| Crystal | Space group | Theory | ρ_calc [g/cm3] | Signed distance to the hull of all other phases (positive above) [meV atom⁻¹] | Cohesive energy Ec [eV per atom] | D(EF) [per eV per atom] |
|---|---|---|---|---|---|---|
| TaTe4Zr | C2/m | r2SCAN+rVV10 | 7.49 | 40 | 4.76 | 0.46 |